Computed values

1. dissociation of adsorbed CH2C(CH2)CHO into adsorbed CH2C(CH2)CO and H on Ru(10-11): rev-vdW-DF2 (remark: not checked against measurements) ΔE of reaction with adsorbates at infinite separation -0.17 eV
2. the reaction SiHCl* → SiCl* + H* on Mo(321): r2SCAN+rVV10//rev-vdW-DF2 (remark: not checked against measurements) ΔE of reaction with adsorbates at infinite separation -0.54 eV